DFT results

We ran r2SCAN+rVV10 on Nb2WS6 (C2/m) and found that its permittivity at 633 nm (ε1) is 7.9 and its permittivity at 633 nm (ε2) is 15.